1. Cu2MoO4 [Fddd, #70], nitrogen substituting for oxygen: r2SCAN with HSE06 band edges unpaired electron count at charge 0 1, unpaired electron count at charge -1 0.00
2. Sr4O(SeO3)Se2 [Pm, #6], chlorine substituting for oxygen, on the 1b lattice site at 0.67, 0.5, 0.33: r2SCAN with HSE06 band edges unpaired electron count at charge +1 0.00, unpaired electron count at charge 0 1, unpaired electron count at charge -1 0.00
3. Ag2MgSiSe3S [Cm], Se vacancy, site 2a at 0.66 0 0.25: r2SCAN with HSE06 band edges unpaired electron count at charge +2 0.00, unpaired electron count at charge 0 0.00, unpaired electron count at charge -1 1
4. AgMg2GaS4 [I-42m, #121], manganese substituting for magnesium: r2SCAN with HSE06 band edges (remark: Its formation energy is below zero at every Fermi level, so either the crystal takes up this defect in bulk, or a competing phase that would limit it isn't listed) unpaired electron count at charge +1 4, unpaired electron count at charge 0 5
5. Na5Nd4Si4O16F [I-4, #82], phosphorus substituting for silicon: r2SCAN with HSE06 band edges unpaired electron count at charge +1 0.00, unpaired electron count at charge 0 1, unpaired electron count at charge -1 0.00
6. Ca3Zn3Te2O12 garnet, lithium substituting for calcium: r2SCAN with HSE06 band edges (remark: further charges may be stable) unpaired electron count at charge 0 1, unpaired electron count at charge -1 0.00
7. Ca3AlP3 [Pnma, #62], missing aluminum atom: r2SCAN with HSE06 band edges (remark: further charges may be stable) unpaired electron count at charge +3 0.00, unpaired electron count at charge +2 1, unpaired electron count at charge -2 1, unpaired electron count at charge -3 0.00
8. AgCuAl2O4 [P-6m2, #187], copper-on-aluminum antisite defect: r2SCAN with HSE06 band edges (remark: further charges may be stable) unpaired electron count at charge 0 2, unpaired electron count at charge -1 1
9. olivine-type Ca2SiSe4, silicon-on-selenium antisite defect, 8d: 0.17, 0.54, 0.26: r2SCAN+rVV10 with HSE06 band edges (remark: further charges may be stable) unpaired electron count at charge +4 0.00, unpaired electron count at charge +2 0.00, unpaired electron count at charge +1 1, unpaired electron count at charge 0 2, unpaired electron count at charge -1 1, unpaired electron count at charge -2 0.00
10. MgZnS2 [P-4m2], Mn on Mg's site: r2SCAN with HSE06 band edges (remark: Its formation energy is below zero at every Fermi level, so either the crystal takes up this defect in bulk, or a competing phase that would limit it isn't listed) unpaired electron count at charge +1 4, unpaired electron count at charge 0 5
11. CaSc2TiO6 [R3, #146], nitrogen substituting for oxygen, on the 9b lattice site at 0.02, 0.33, 0.12: r2SCAN with HSE06 band edges unpaired electron count at charge +3 0.00, unpaired electron count at charge +2 1, unpaired electron count at charge +1 0.00, unpaired electron count at charge 0 1, unpaired electron count at charge -1 0.00
12. Ag2CdO4 [I4_1/a, #88], indium substituting for cadmium: r2SCAN with HSE06 band edges (remark: further charges may be stable) unpaired electron count at charge +1 0.00, unpaired electron count at charge 0 1
13. Si2(CN2)N2 [Aea2, #41], copper interstitial: r2SCAN with HSE06 band edges (remark: further charges may be stable) unpaired electron count at charge +2 1, unpaired electron count at charge +1 0.00, unpaired electron count at charge -1 0.00, unpaired electron count at charge -3 0.00
14. ZrS3 [Cmcm, #63], missing zirconium atom: r2SCAN+rVV10 with HSE06 band edges unpaired electron count at charge 0 0.00, unpaired electron count at charge -1 1, unpaired electron count at charge -2 0.00
15. Ba2Cu2Cd2S5 [C2/m], In on Cd's site: r2SCAN with HSE06 band edges unpaired electron count at charge +1 0.00, unpaired electron count at charge 0 1, unpaired electron count at charge -1 0.00
16. hexagonal BN, fluorine interstitial: r2SCAN+rVV10 with HSE06 band edges (remark: further charges may be stable) unpaired electron count at charge 0 1, unpaired electron count at charge -1 0.00
17. MgBeSn2P4 [I-4, #82], missing beryllium atom: r2SCAN with HSE06 band edges unpaired electron count at charge +2 0.00, unpaired electron count at charge +1 1, unpaired electron count at charge 0 0.00, unpaired electron count at charge -2 0.00
18. Sr3ZnPtO6 [R-3c], Zn on Pt's site: r2SCAN with HSE06 band edges (remark: further charges may be stable) unpaired electron count at charge -1 1, unpaired electron count at charge -2 0.00
19. TlLuTe2 [R-3m, #166], thallium self-interstitial: r2SCAN+rVV10 with HSE06 band edges unpaired electron count at charge +1 0.00, unpaired electron count at charge 0 1
20. CaSiN2 [Pbca], N on Si's site, site 8c at 0.23 0.52 0.81: r2SCAN with HSE06 band edges (remark: further charges may be stable) unpaired electron count at charge +1 0.00, unpaired electron count at charge -1 0.00, unpaired electron count at charge -2 1, unpaired electron count at charge -3 0.00
21. NaSi [C2/c, #15], phosphorus substituting for silicon, 8f site at (0.06, 0.2, 0.69): r2SCAN with HSE06 band edges unpaired electron count at charge +1 0.00, unpaired electron count at charge 0 1, unpaired electron count at charge -1 0.00
22. wurtzite-derived Mg2SbN3 [Cmc2_1, #36], nitrogen-on-antimony antisite defect: r2SCAN with HSE06 band edges unpaired electron count at charge +1 1, unpaired electron count at charge 0 0.00, unpaired electron count at charge -2 0.00
23. Mg3P2 [Ia-3], N on P's site, site 8a at 0 0 0: r2SCAN with HSE06 band edges unpaired electron count at charge +1 1, unpaired electron count at charge 0 0.00
24. Zn2SnSiN4 [Pmn2_1, #31], missing zinc atom: r2SCAN with HSE06 band edges unpaired electron count at charge -1 1, unpaired electron count at charge -2 0.00